Task: estimate the r2SCAN with spin–orbit coupling result for Mg2GaCr3S8 [R-3m].
Answer: orbital moment per Cr atom (M ∥ c) -0.017 μ_B and local orbital moment on Cr for spin quantisation along the a axis -0.017 μ_B